Crystal	Symmetry	Case	Functional	Remark	Result
alpha-Al2O3	R-3c	Be on Al's site, charge +1, spin 1, about C1 symmetry, nucleus: O with 4 Al at 1.87 to 2.03 Å, 2.48 Å from the atom with the most spin	DD-PBE0 on HSE06 geometries	-	¹⁷O hyperfine coupling (Axx + Ayy + Azz)/3 -9.27 MHz; ¹⁷O dipolar hyperfine coupling T (A∥ = a_iso + 2T) -9.20 MHz; ¹⁷O quadrupole coupling constant -1.01 MHz; atomic spin population (Voronoi partitioning) 0.101 electrons
monoclinic Ga2O3	-	silver-on-gallium substitution (AgGa), charge +1, spin 1/2, on the Ga site with 6 O at a mean 2.00 Å, about C1 symmetry, nucleus: O with 2 Ga at 1.85 to 1.95 Å and 1 Ag at 2.15 Å, with the most spin	DD-PBE0 on HSE06 geometries	-	¹⁷O hyperfine coupling (Axx + Ayy + Azz)/3 -67.2 MHz; ¹⁷O dipolar hyperfine coupling T (A∥ = a_iso + 2T) -58.0 MHz; ¹⁷O quadrupole coupling constant 7.05 MHz; atomic spin population (Voronoi partitioning) 0.353 electrons
orthorhombic HfO2	Pca21	magnesium-on-hafnium substitution paired with a scandium-on-hafnium substitution (MgHf–ScHf), charge 0, spin 1/2, about C1 symmetry, nucleus: O with 2 Hf at 2.05 to 2.07 Å and 1 Sc at 2.16 Å, 2.67 Å from the atom with the most spin	r²SCAN on HSE06 geometries	a lower, rearranged state exists; the electron may be partly the host's own; in a test radical the isotropic part was over 25% off the all-electron value	¹⁷O hyperfine coupling (Axx + Ayy + Azz)/3 -10.5 MHz; ¹⁷O dipolar hyperfine coupling T (A∥ = a_iso + 2T) -11.1 MHz
monoclinic ZrO2	-	aluminum-on-zirconium substitution paired with a nitrogen-on-oxygen substitution (AlZr–NO), charge +3, spin 1/2, on the O site with 3 Zr at a mean 2.09 Å, about C1 symmetry, nucleus: O with 1 N at 1.35 Å and 2 Zr at 2.19 to 2.31 Å, 1.35 Å from the atom with the most spin	PBEsol on HSE06 geometries	-	¹⁷O hyperfine coupling (Axx + Ayy + Azz)/3 -5.95 MHz; ¹⁷O dipolar hyperfine coupling T (A∥ = a_iso + 2T) -20.6 MHz; ¹⁷O quadrupole coupling constant -11.8 MHz; atomic spin population (Voronoi partitioning) 0.121 electrons
ordered Hf0.5Zr0.5O2	Pc	tungsten-on-hafnium substitution paired with a native oxygen interstitial (W_Hf–O_i), polar orthorhombic phase, Hf and Zr in alternate (001) planes, charge -2, spin 1, about C1 symmetry, nucleus: O with 1 W at 2.01 Å, 1 Zr at 2.11 Å and 1 Hf at 2.15 Å, 2.01 Å from the atom with the most spin	DD-PBE0 on HSE06 geometries	-	¹⁷O hyperfine coupling (Axx + Ayy + Azz)/3 1.91 MHz; ¹⁷O dipolar hyperfine coupling T (A∥ = a_iso + 2T) -2.19 MHz; ¹⁷O quadrupole coupling constant 3.05 MHz; atomic spin population (Voronoi partitioning) 0.069 electrons
cubic Y2O3	-	calcium-on-yttrium substitution paired with a calcium-on-yttrium substitution (CaY–CaY), charge -1, spin 1/2, on the Y site with 6 O at a mean 2.28 Å and the Y site with 6 O at a mean 2.28 Å, about C1 symmetry, nucleus: O with 3 Y at 2.24 to 2.27 Å and 1 Ca at 2.38 Å, 2.98 Å from the atom with the most spin	r²SCAN on HSE06 geometries	this charge is never the stable one; in a test radical the isotropic part was over 25% off the all-electron value	¹⁷O hyperfine coupling (Axx + Ayy + Azz)/3 -7.70 MHz; ¹⁷O dipolar hyperfine coupling T (A∥ = a_iso + 2T) -8.89 MHz
alpha-quartz SiO2	-	nitrogen-on-oxygen substitution paired with the sodium interstitial (N_O–Na_i), charge -1, spin 1/2, about C1 symmetry, nucleus: O with 2 Si at 1.59 to 1.71 Å, 1.71 Å from the atom with the most spin	PBEsol on HSE06 geometries	this charge is never the stable one	¹⁷O hyperfine coupling (Axx + Ayy + Azz)/3 -129 MHz; ¹⁷O dipolar hyperfine coupling T (A∥ = a_iso + 2T) -16.7 MHz; ¹⁷O quadrupole coupling constant -4.27 MHz; atomic spin population (Voronoi partitioning) 0.133 electrons
HfSiO4	I41/amd	Co on Hf's site, charge -3, spin 1, about C2v symmetry, nucleus: O with 1 Si at 1.60 Å, 1 Hf at 2.10 Å and 1 Co at 2.15 Å, 2.15 Å from the atom with the most spin, mean of 2 alike	r²SCAN on HSE06 geometries	in a test radical the isotropic part was over 25% off the all-electron value	¹⁷O hyperfine coupling (Axx + Ayy + Azz)/3 -16.4 MHz; ¹⁷O dipolar hyperfine coupling T (A∥ = a_iso + 2T) -1.54 MHz